DFT results

Task: estimate the HSE06 result for thorium orthogermanate [I41/amd].
Answer: calculated electronic band gap 5.84 eV

Task: estimate the r2SCAN+rVV10 result for Nb3HfSe2 [P21/m].
Answer: calculated electronic band gap 0.00 eV